First-principles data

HSE06 run on near-interface V_Ga for SiO2 on polar-face Al0.25Ga0.75N, 1.2 Å inside Al0.25Ga0.75N from its N-polar (000-1) interface with SiO2 (interface 2), bonded to 4 N (remark: one site in one model; the defect moves or rebonds away from this site; this method missed its lab check) finished: isotropic hyperfine coupling constant A_iso of the 14N nucleus with the most spin density, charge state -1 = 14.8 MHz